First-principles data

| compound | case | functional | remark | E$_{m}$ of the F–vacancy complex on Ru sites, ∥ [2$\bar{1}$$\bar{1}$0] [eV] | E$_{m}$ of the F–vacancy complex on Ru sites, ∥ [01$\bar{1}$0] [eV] |
|---|---|---|---|---|---|
| F diffusion along the coincidence interface of Ru(0001) with Si-terminated 3C-SiC(111) | matched at 4:3 surface cells, rotated by 30°, SiC strained by 1.4% and 1.4% | PBEsol | the same calculation in r2SCAN missed its lab check; an idealized interface; not relaxed in its magnetic state | 2.36 | 2.36 |